First-principles data

1. NbGeTe4, neutral V_{Te} (next to 2 Nb and 3 Te) in a sheet, 36 atoms/cell: HSE (remark: doubtful: the cells may differ in a second way, such as a distortion that only some of them made, so their differences needn't come from the stated change) density of states within about 0.4 eV of the Fermi level 0.306 states/eV per atom
2. Mg7Au [Fm-3m], neutral O interstitial, 64-atom cell, Au-rich: OFR2 (remark: doubtful: it includes the strain energy of another functional's geometry) defect formation energy -4.7 eV
3. BaPt [P63/mmc]: r²SCAN energy of formation -0.9 eV per atom
4. HfPtNiZn [F-43m], Ti substituting for Hf, 25% Ti: r²SCAN+rVV10 density of states within about 0.4 eV of the Fermi level 0.579 states/eV per atom
5. Ni3GeSi2 [P2_1/m, #11]: HSE calculated band gap 0.0 eV
6. Ru7Ge2Si5 [P4/mmm, #123]: AM05 density of states within about 0.4 eV of the Fermi level 0.184 states/eV per atom
7. MgGa2SnN4 [Pmm2, #25]: SCAN mean electron mass 0.14 electron masses
8. HfTaPd6 [P63/mmc], neutral C interstitial, 32-atom cell: HISS density of states within about 0.4 eV of the Fermi level 0.225 states/eV per atom
9. Mg2Sc2MnS6 [C2/m, #12]: HSE net moment 0.5 μB per atom
10. Mg8In3 [C2/m]: PET-OMat-S (machine-learned potential) volume 23 Å³ per atom
11. W2RuNi2Si4 [P3m1, #156]: r²SCAN energy of formation -0.1 eV per atom
12. RaPtBr2Cl4 [C2]: PET-MAD-S 1.6 (machine-learned potential) energy of formation -1.4 eV per atom